Calculated properties

At the DFT (r2SCAN) level, Ga2B5N6P in R3m (+2% biaxial strain in the (0001) plane) shows an ε_⊥ (normal to the (0001) plane) of -0.578 %. According to DFT (PBEsol), Pu2Co in P-62m (+1.2% biaxial strain in the (0001) plane) has an ε_⊥ (normal to the (0001) plane) of -2.083 %. At the DFT (r2SCAN) level, AgZnIn2 in R-3m (+2.4% biaxial strain in the (0001) plane) shows an ε_⊥ (normal to the (0001) plane) of -2.135 %. According to DFT (r2SCAN), Sc3IrO6 in R-3 (-0.5% biaxial strain in the (0001) plane) has an ε_⊥ (normal to the (0001) plane) of 0.632 %. According to DFT (r2SCAN), TiV2NiSi2 in R-3m (-4.5% biaxial strain in the (0001) plane) has an ε_⊥ (normal to the (0001) plane) of 5.190 %. According to r2SCAN+rVV10, SbBSe in R-3m (+4.5% biaxial strain in the (0001) plane) has an ε_⊥ (normal to the (0001) plane) of -2.025 %. According to HSE06+D3, Ga6Al2Se5S3 in P3m1 (+3% biaxial strain in the (0001) plane) has an ε_⊥ (normal to the (0001) plane) of -1.413 %. According to DFT (PBEsol), CoPd5 in R32 (-2% biaxial strain in the (0001) plane) has an ε_⊥ (normal to the (0001) plane) of 1.710 %.